Simulation summary

At the r²SCAN+rVV10 level, the reaction Hf(NMe2)4 → C8H23HfN4* + H* (by C-H scission; Hf(NMe2)4 = tetrakis(dimethylamido)hafnium) at a full inhibitor layer of iodoethane (bound by EtI → C2H4* + I* + ½ H2; 2.7 per nm²) on bare W(110) surface (1.48 nm² of surface per supercell) (remark: the inhibitors move aside, over an unknown barrier) shows a reacting C-H distance at the transition state of 1.70 Å, a reacting H-W distance at the transition state of 2.20 Å and a reacting C-W distance at the transition state of 3.01 Å. According to r²SCAN+rVV10, the reaction Hf(NEtMe)4 → C12H31HfN4* + H* (by C-H scission; Hf(NEtMe)4 = tetrakis(ethylmethylamido)hafnium) at a full inhibitor layer of 3-hexyne (bound by hexyne → C6H9* + ½ H2; 3.2 per nm²), less one molecule per cell, on bare Ru(0001) surface (1.57 nm² of surface per supercell) (remark: an unconfirmed saddle) has a reacting C-H distance at the transition state of 1.91 Å, a reacting H-Ru distance at the transition state of 1.70 Å and a reacting C-Ru distance at the transition state of 3.35 Å.